DFT results

| compound | symmetry | method | bulk modulus K [GPa] |
|---|---|---|---|
| Ag₅ScF₈ | C2/m | r2SCAN | 47 |